HISS run on hydrogen interstitial near the heterointerface of an amorphous HfO2 film on amorphous InGa3Zn2O8, on the a-InGa3Zn2O8 side, 0.2 Å from interface 1, bonds: 1 O at charge +1, 1 Hf and 1 Zn at charge -1 (remark: one site in one model; one charge is only metastable; the same calculation in HSE06 missed its lab check) finished: transition level above valence band of amorphous InGa3Zn2O8 (+1/0) = 6.62 eV, transition level above valence band of amorphous InGa3Zn2O8 (+1/-1) = 4.71 eV
r2SCAN run on hydrogen interstitial near the heterointerface of an amorphous Al2O3 film on amorphous InGa3Zn2O8, on the a-InGa3Zn2O8 side, 3.0 Å from interface 2, bonds: 1 O at charge +1, 1 Ga and 1 In at charge -1 (remark: one site in one model; one charge is only metastable; its depth differs with its charge; the same calculation in HSE06 missed its lab check) finished: transition level above valence band of amorphous InGa3Zn2O8 (+1/0) = 5.42 eV